First-principles data

According to PBE0-D3(BJ)/SMD//B3LYP-D4, Si–O bond cleavage in water of the SiON model cluster Si(NH$_2$)$_3$–OSiH$_3$ by F⁻ accompanied by NH$_4$⁺ (1 M pre-complexed etchant, +3 explicit H2O, associative route) (remark: this method missed its lab check) has a Gibbs energy of the third intermediate relative to the separated reactants (adduct, 25 °C) of -21.9 kJ/mol, a Gibbs energy of the fourth transition state relative to the separated reactants (Si-O breaks, 25 °C) of 36.4 kJ/mol and a Gibbs energy of the product complex relative to the separated reactants (25 °C) of -11.2 kJ/mol.

At the LC-ωPBE-D3(BJ)/SMD//B3LYP-D4 level, the aqueous cleavage of the Hf-N bond of Hf(OH)3-NH2 (a cluster model of the oxidised surface of a nitride of Hf) by H2O2 (keeping its O-O bond) (3 further explicit waters, etchant at 1 mol/L, a path on which the metal first binds the new group) (remark: this method missed its lab check; includes the metal's uptake of water; the metal may hold too few waters) shows a Gibbs energy of the third intermediate relative to the separated reactants (with the bond whole and a new group other than water on the metal, 25 °C) of -127.3 kJ/mol, a Gibbs energy of the fourth transition state relative to the separated reactants (Hf-N breaks, 25 °C) of -73.8 kJ/mol and a Gibbs energy of the product complex relative to the separated reactants (25 °C) of -110.4 kJ/mol.

At the ωB97M-V/SMD//B3LYP-D4 level, the HF-mediated cleavage, with H$_3$PO$_4$, of the Si–N bond in the SiO_xN_y cluster Si(OSiH$_3$)$_2$(NH$_2$)–NHSiH$_3$ in aqueous solution (1 M pre-complexed etchant, +3 explicit H2O, associative route) (remark: this method missed its lab check) shows a Gibbs energy of the third intermediate relative to the separated reactants (adduct, 25 °C) of -74.6 kJ/mol, a Gibbs energy of the fourth transition state relative to the separated reactants (Si-O breaks, 25 °C) of -20.5 kJ/mol, a Gibbs energy of the fourth intermediate relative to the separated reactants (adduct, 25 °C) of -30.2 kJ/mol, a Gibbs energy of the fifth transition state relative to the separated reactants (Si-O forms, 25 °C) of -3.4 kJ/mol, a Gibbs energy of the fifth intermediate relative to the separated reactants (adduct, 25 °C) of -43.8 kJ/mol and a Gibbs energy of the sixth intermediate relative to the separated reactants (adduct, 25 °C) of -55.5 kJ/mol.

At the LC-ωPBE-D3(BJ)/SMD//B3LYP-D4 level, the aqueous cleavage of the Si-O bond of Si(OH)2F-OSi(OH)3 (a cluster model of SiO2) by acid hydrolysis with H3O⁺ (1 further explicit water, etchant at 1 mol/L, associative path) (remark: this method missed its lab check; with so few waters the separated reactants lie too high, so the etchant seems too reactive) shows a Gibbs energy of the third intermediate relative to the separated reactants (adduct, 25 °C) of 88.9 kJ/mol and a Gibbs energy of the product complex relative to the separated reactants (25 °C) of 53.5 kJ/mol.